Computed values

silver(I) iodide-IV, (001) plane strained biaxially by -1.5% by PBE+D3(BJ) -> strain-induced change in total energy 1.067 meV atom⁻¹, mean in-plane stress (negative in compression) -0.364 GPa